compound	space group	case	functional	remark	result
Mg3ZnSe4	Cmmm, #65	-	GGA-PBEsol	doubtful	mean high-frequency relative permittivity 8.116; polarization-averaged long-wavelength refractive index 2.849
Sn2GeSiO8	I-4, #82	-	rigid-ion Morse (force field)	-	minimum optical phonon frequency ω_min at the Γ point (imaginary modes negative) 44.79 cm^-1
RuPtNiSi6	P3m1, #156	-	r²SCAN+rVV10	-	atomic volume 14.6 Å3/atom
Ti4MoC5	R-3m, #166	+1.5% uniaxial strain along [0001], other dimensions held	rev-vdW-DF2	-	N(E) within ~0.2 eV of E_F 0.247 states/eV per atom